A (110) film of MoMnAs (about 8 Å thick (on the ordered crystal's own axes)) was studied in PBEsol, where its vacuum work function equals 4.45 eV.